DFT results

Q: What does r²SCAN+SOC give for the (001) surface plane of W2Mo5 (I4/mmm, #139) (11.0 Å thin film)?
A: The work function is 3.82 eV.

Q: What does HSE give for the (001) surface of La2Au4Ag3 (Fmmm) (21.7 Å film)?
A: The work function is 3.71 eV.

Task: estimate the GGA-PBEsol result for the (100) surface plane of CaRuSn (P4/nmm, #129) (9.0 Å thin film).
Answer: work function 3.67 eV

Task: estimate the LDA result for the (100) surface plane of Pb2CdSSe2 (Imm2, #44) (10.3 Å thin film).
Answer: work function 4.63 eV

Q: What does LDA give for the (110) surface of Y2ZnIn (Fm-3m) (5.1 Å film)?
A: The work function is 3.68 eV.

Task: estimate the GGA-PBEsol result for the (11-20) surface plane of TaWC2 (P-6m2, #187) (5.9 Å thin film).
Answer: work function 4.39 eV

Task: estimate the r²SCAN+rVV10 result for a neutral Hf vacancy (next to 3 S and 3 Se) in a sheet of Hf2S3Se (36-atom cell) (remark: doubtful).
Answer: work function 6.53 eV

Q: What does mBEEF give for the (001) surface of ZrNbSb (I4/mmm) (14.9 Å film)?
A: The work function is 3.48 eV.